Calculated properties

## Al1 As3 Ga1 In2 Sb1 (space group Pmm2, No. 25)
DFT-LDA results
B0: 62 GPa

## Co2 Fe1 Ni1 (space group P4/mmm, No. 123)
GGA-PBE results
B0: 198 GPa